At the Boltzmann equation in PET-MAD, on a structure that the potential relaxed and DFT didn't level, AgGe2As3 (space group Cmc21) (temperature: 300) shows a relative coherence contribution to the lattice thermal conductivity at 300 K (BTE, machine-learned potential) of 2.57 %, a 4-phonon scattering normalised by total scattering for heat-transporting modes at 300 K (phonon Boltzmann equation, MLFF) of 12.8 %, a κ-weighted median phonon MFP (MLIP, BTE, 300 K) of 78.6 nm, a κ_L along a at 300 K (MLIP, BTE) of 3.90 W/(m K), a MLIP-based phonon thermal conductivity in the b direction at 300 K from Boltzmann transport theory of 3.95 W/(m K) and a lattice thermal conductivity κ_L in the c direction at 300 K from the phonon BTE with a machine learning interatomic potential of 4.58 W/(m K).

According to r²SCAN, TaBeLiO4 (space group Pnma) (temperature: 300) has a phonon thermal conductivity along the c axis at 300 K from r2SCAN Boltzmann transport calculations of 6.65 W/(m K).

At the r²SCAN level, the (010) surface of Ag2InAlTe4 (space group Pc) shows an E_vac − E_VBM of 5.56 eV.

According to r²SCAN, W2YSi2C (space group P4/mmm) has a modulus of rigidity of 101 GPa and a Young's modulus E of 260 GPa.